Compound & Space group & System & Functional & Volume [Å³ per atom] \\
\hline
Mg$_2$Si$_2$PSbAs$_2$ & C2 & under biaxial strain of -3% in the (001) plane & vdW-DF3-opt1 & 23 \\